First-principles data

DFT (r2SCAN) gives PdF<sub>2</sub> [Pbca] a D<sub>calc</sub> of 5.56 g/cm³, an energy relative to the most stable decomposition products of 39 meV per atom and a cohesive energy (E<sub>coh</sub>) of 3.33 eV atom⁻¹. As measured, PdF2 (phase not stated) has a cohesive energy of 3.46 eV per atom (heats of formation). As measured, PdF2 (tetragonal, P42/mnm) has a density of 5.76 g/cm³ (298 K).

DFT (r2SCAN) gives In<sub>2</sub>GdCa [P4/mmm] a net magnetic moment μ of 0.00 Bohr magnetons per atom.